Calculations on Bi4SSe3Te2 (R3m) with rVV10 (remark: without LO-TO splitting) yield a maximum zone-center phonon frequency (no LO-TO splitting) of 204 cm^-1. Calculations on Mg4Te2SSe (Pmm2) with r²SCAN yield a m_e* of 0.27 m0. With HSE06, we obtain for ScAu2Si2 (I4/mmm) a DOS near E_F (about ±0.2 eV) of 0.197 states/eV per atom, a C11 of 126.3 GPa, a C12 of 141.2 GPa, a C13 of 113.8 GPa, a C33 of 206.4 GPa and a C44 of 50.40 GPa. Calculations on Au5AgZn (No. 123) with HISS+SOC yield a DOS near E_F (about ±0.2 eV) of 0.200 states/eV per atom. Calculations on MgZn4Se2Te3 (R3m) with PBEsol+D3(BJ) (remark: doubtful: it includes the strain energy of another functional's geometry) yield an E_f of -0.50 eV/atom. With LAK, we obtain for InAlN2 (No. 156) (uniaxially strained by +1% along [0001]) a harmonic mean of the directional hole effective masses of 0.547 m0, an E_strain of 1.173 meV atom⁻¹ and a uniaxial stress (tension positive) of 3.101 GPa. With HSE06, we obtain for Ba3CaSn2Bi2 (Fmmm) a cell volume per atom of 35.7 Å³/atom. Calculations on NbCoSi (F-43m) with HSE06 yield a bulk modulus of 217 GPa. With HSE06+BSE, we obtain for Rb2TeO3 (No. 150) (+1.5% biaxial strain parallel to (0001)) a binding energy of the first direct exciton of 1.857 eV, an E_opt (first bright exciton) of 3.388 eV and a BSE refractive index at 589 nm of 1.819. With r²SCAN, we obtain for Be4CdTe5 (No. 119) (uniaxially strained by -0.8% along [001]) a cell volume per atom of 24.8 Å³/atom. With PBEsol, we obtain for Mg2Zn3S2Te3 (No. 160) (remark: doubtful) a mean high-frequency relative permittivity of 6.957, a mean phonon thermal conductivity κ_ph at a temperature of 300 K of 4.318 W/mK, a κ_L perpendicular to c at 300 K of 5.149 W/mK, a lattice thermal conductivity parallel to c (300 K) of 2.656 W/mK, an isotopically pure lattice thermal conductivity κ_pure at 300 K, averaged over x, y and z of 4.422 W/mK and a long-wavelength refractive index n_∞ averaged over polarisation directions of 2.638. With r2SCAN+D3(BJ)-ATM, we obtain for polar orthorhombic ZrO2 (remark: doubtful: it includes the strain energy of another functional's geometry) an E_f of -3.76 eV/atom. As measured, ZrO2 (monoclinic, P21/c) has a formation enthalpy of -261.5 kcal/mol, or -3.78 eV/atom (298 K).